Compound  Symmetry  Case  Theory  Remark  Result  experiment
Al<sub>5</sub>Cu<sub>2</sub>Ru<sub>3</sub>  P2/m  -  DFT (LDA)  doubtful: it includes the strain energy of another functional's geometry  E<sub>form</sub> -0.6 eV atom⁻¹  -
ordered TaWS<sub>0.5</sub>Se<sub>3.5</sub>  P3m1  neutral S interstitial, calculated in a cell of 36 atoms  HSE06+D3(BJ)  -  electronic DOS in a window of about ±0.4 eV centered on the Fermi energy 0.309 states/eV per atom  -
Sr4PSbICl  P2/m  -  hybrid DFT (HSE06)  -  average distance d<sub>avg</sub> from I to the 6 nearest atoms 3.453 Å; average distance d<sub>avg</sub> from Cl to the 6 nearest atoms 3.532 Å  -
BaSO4  Pnma  (100) surface, 4.4 Å film  DFT (r2SCAN)  -  theoretical smallest direct gap 5.862 eV  -
GaIr<sub>3</sub>Y<sub>2</sub>Si<sub>4</sub>  P-4m2  -  mBEEF  -  electronic DOS in a window of about ±0.4 eV centered on the Fermi energy 0.455 states/eV per atom  -
Li4Rh2AlGa  P-4m2  -  DFT (r2SCAN)  doubtful: two programs disagree under PBEsol  193 nm refractive index 1.233  -
TiZrTe<sub>3</sub>  P-1  Se substitutional on Te (4-fold site), 1 out of 18  hybrid DFT (HSE06)  -  electronic DOS in a window of about ±0.4 eV centered on the Fermi energy 0.326 states/eV per atom  -
Al<sub>2</sub>Ru<sub>4</sub>TaTi  P4/mmm  neutral Ti vacancy, calculated in a cell of 32 atoms  DFT (r2SCAN)  -  electronic DOS in a window of about ±0.4 eV centered on the Fermi energy 0.602 states/eV per atom  -
Ga<sub>4</sub>Cu<sub>3</sub>IrSr<sub>2</sub>  P-4m2  neutral Cu vacancy (4-fold site), 30-atom cell, μ<sub>i</sub> = μ<sub>i</sub>(pure element)  BEEF-vdW  doubtful: it includes the strain energy of another functional's geometry  defect formation enthalpy ΔH<sub>f</sub> 0.4 eV  -
InBa<sub>2</sub>O<sub>4</sub>  I4/mmm  -  DFT (r2SCAN)  -  cell parameter a 4.228 Å; unit-cell parameter c 13.27 Å; density ρ 6.349 g/cm³; average nearest-neighbor distance 2.257 Å; minimum nearest-neighbour distance 2.114 Å  -
MnTi<sub>2</sub>Te<sub>6</sub>  C2/m  -  TM  doubtful: it includes the strain energy of another functional's geometry  E<sub>form</sub> -0.6 eV atom⁻¹  -
Rh<sub>2</sub>V<sub>3</sub>Ta<sub>3</sub>(10-10) slab  R32  6.0 Å thick  r2SCAN+SOC  -  work function Φ 4.1 eV  -
magnesium orthosilicate  P-3m1  In substitutional on Si, doped with 25% indium  hybrid DFT (HSE06)  doubtful: the k-points may have missed a band edge, or a crossing of bands  theoretical largest eigenvalue gap in the neighborhood of the Fermi level 4.627 eV  undoped Mg2SiO4 (forsterite, Pnma): band gap 8.4 eV (single crystal)
RhCr<sub>8</sub>  I4/mmm  -  DFT-PBEsol  -  electronic DOS in a window of about ±0.4 eV centered on the Fermi energy 1.056 states/eV per atom  -
Cs2SrSn2Se4  C2/m  -  PET-MAD-S 1.6 (machine-learned potential)  -  volume 35 Å³/atom  -
Y<sub>2</sub>SrS<sub>3</sub>  P-3m1  P substitutional on S (next to 6 Y), 1 out of 12  r2SCAN+SOC  -  substitution energy E<sub>sub</sub> 0.4 eV  -